DFT results

Compound; Symmetry; System; Theory; Remark; Formation enthalpy [eV]
intermetallic TiNiCd; P-62m, No. 189; neutral point defect V_Ni (next to 3 Cd, 2 Ni and 6 Ti), 27-atom cell, from the pure elements; r²SCAN; doubtful: it includes the strain energy of another functional's geometry; 1.84
GeSb2Se4; -; neutral point defect V_Se (site 3 of 4) in a sheet, 28-atom cell, from the pure elements; rev-vdW-DF2; doubtful; 1.67
intermetallic Fe3CoNi8; Cmmm, No. 65; neutral point defect V_Ni (site 2 of 3), 24-atom cell, from the pure elements; r²SCAN; doubtful: it includes the strain energy of another functional's geometry; 1.98
yttrium platinum silicide (YPt2Si2); P4/nmm, No. 129; neutral point defect Pt_Si (5-fold site), 30-atom cell, from the pure elements; GGA-PBEsol; -; 1.93
HfTiS4; Pc; neutral Ti-on-Hf antisite, 24-atom cell, from the pure elements; PET-MAD-S 1.6 (machine-learned potential); -; 1.17
Ti3GeO8; P2/m; neutral O vacancy (site 4 of 4), 48-atom cell, from the pure elements; MACE-MPA-0+D3(BJ) (machine-learned potential); -; 4.16
SnGe3Si3; Imm2, No. 44; neutral point defect V_Sn (next to 2 Ge and 2 Si), 28-atom cell, from the pure elements; LDA; -; 2.74
ordered Na0.5Li0.5AlO2; C2/m, No. 12; neutral point defect V_O (6-fold site), 32-atom cell, from the pure elements; GGA-PBEsol; -; 6.86
SiGe5N8; Pm; neutral N vacancy (site 3 of 8), 28-atom cell, from the pure elements; MACE-MPA-0 (machine-learned potential); -; 1.88
ordered Mg0.625Hg0.375; P63/mcm, No. 193; neutral point defect Hg_Mg (8-fold site), 32-atom cell, Mg-rich; PET-OMat-S (machine-learned potential); -; 1.12
L12 Ni3Pt; Pm-3m, No. 221; neutral point defect C_i, 32-atom cell, Pt-rich; r²SCAN; doubtful: it includes the strain energy of another functional's geometry; 0.71
TiSiC2; P3m1, No. 156; neutral point defect C_Si (site 2 of 2), 32-atom cell, from the pure elements; WC; doubtful: it includes the strain energy of another functional's geometry; 4.61
InGaAlP3; P3m1; neutral Ga-on-Al antisite, 24-atom cell, from the pure elements; GGA-PBEsol; doubtful: it includes the strain energy of another functional's geometry; 0.40
ZrCuSiAs; P4/nmm, No. 129; neutral point defect As_i, 32-atom cell, from the pure elements; GGA-PBEsol; -; 3.59
YPtBi; F-43m; neutral Pt vacancy, 24-atom cell, from the pure elements; PET-OMat-S (machine-learned potential); -; 1.70
SnSi7C8; Pm; neutral H interstitial, 32-atom cell, from the pure elements; GGA-PBE; -; 2.68
Se; P3121; neutral H interstitial, 27-atom cell, from the pure elements; AM05; doubtful: it includes the strain energy of another functional's geometry; 1.09
β-digallium triselenide; -; neutral point defect H_i, 30-atom cell, Se-rich; rSCAN; doubtful: it includes the strain energy of another functional's geometry; 1.39
titanium palladium nickel silicide (Ti2PdNiSi4); Pm, No. 6; neutral point defect V_Ti (11-fold site), 32-atom cell, from the pure elements; r²SCAN; doubtful: it includes the strain energy of another functional's geometry; 2.39
ordered Sn0.25Si0.75O2; Cmmm, No. 65; neutral point defect V_Si (site 1 of 2), 24-atom cell, from the pure elements; LDA; -; 14.12
yttrium scandium nitride (Y3Sc5N8); Pmm2, No. 25; neutral point defect V_N (site 4 of 6), 32-atom cell, from the pure elements; PET-OMat-S (machine-learned potential); -; 3.34
w-aluminium nitride; -; neutral point defect H_i, 36-atom cell, N-rich; GGA-PBEsol; doubtful: it includes the strain energy of another functional's geometry; 2.61
SnSi2Ge3; P3m1, No. 156; neutral point defect Si_Sn (site 1 of 2), 36-atom cell, from the pure elements; GGA-PBEsol; doubtful: it includes the strain energy of another functional's geometry; -0.09
iron palladium silicide (FePdSi4); R-3m, No. 166; neutral point defect V_Si (7-fold site), 24-atom cell, from the pure elements; WC; doubtful: it includes the strain energy of another functional's geometry; 1.51
CdAlInTe4; I-4; neutral Cd vacancy, 35-atom cell, from the pure elements; GGA-PBE; doubtful; 2.38
InGaAl2O6; R3; neutral Al vacancy (site 1 of 2), 40-atom cell, from the pure elements; GGA-PBEsol; -; 11.81
Li2MnSiO4 (lithium manganese orthosilicate); Fmm2, No. 42; neutral point defect V_O (site 2 of 2), 32-atom cell, from the pure elements; GGA-PBEsol; -; 5.67
barium lanthanum niobium oxide (Ba2LaNbO6); C2/m, No. 12; neutral point defect O_i, 30-atom cell, from the pure elements; MACE-MPA-0 (machine-learned potential); -; 0.43
intermetallic Ti2TaAl5; P4/mmm, No. 123; neutral point defect V_Ta, 32-atom cell, from the pure elements; PET-MAD-S 1.6 (machine-learned potential); -; 1.25
MgO (magnesia); F-43m, No. 216; neutral point defect H_i, 32-atom cell, O-rich; GGA-PBE; doubtful; 2.50
ScTaO4 (scandium orthotantalate); I41md, No. 109; neutral point defect V_Ta, 36-atom cell, from the pure elements; MACE-MPA-0 (machine-learned potential); doubtful; 17.26
BiSbTe3; -; neutral point defect Bi_Sb in a sheet, 20-atom cell, from the pure elements; PBE+D3(BJ); -; -0.26